Computed values

r2SCAN ΔSCF on r2SCAN+rVV10 geometries run on bare NiAl(110), surface Ni atom (bonded to 6 Al and 4 Ni, and to I of the adsorbate; 0.2 Å below the adsorbate-free surface's top heavy atom; one of 6 alike) beside reacted SiI4 (split into Si (on Al and Ni) and 4 × I (on Al and Ni)), coverage 1.08 per nm² (remark: its lab check passed, but had no case like this; other products may be lower) finished: core-level Ni 2p3/2 binding energy (from the Fermi level, calibrated to one measured line) = 852.81 eV, core-level Ni 2p3/2 binding-energy shift (relative to the substrate's own line) = -0.06 eV, initial-state part of the Ni 2p3/2 shift (relative to the substrate's own line) = -0.15 eV, final-state (screening) part of the Ni 2p3/2 shift (relative to the substrate's own line) = 0.09 eV
RPBE ΔSCF on r2SCAN+rVV10 geometries run on clean (010)-oriented NiSi surface (Pnma convention, b shorter than a and c), surface Ni atom (bonded to 6 Si, and to Ru of the adsorbate; 1.2 Å below the adsorbate-free surface's top heavy atom) beside intact adsorbed RuO4, θ = 0.89 nm⁻² (remark: its lab check passed, but had no case like this; the thin slab distorts; the surface is metastable, as it has a lower form; partly dissociated, with a bond stretched by over 18%; its calibration, in a metal, may not carry over; at best metastable, as a reacted form is lower) finished: core-level Ni 2p3/2 binding energy (from the Fermi level, calibrated to one measured line) = 853.16 eV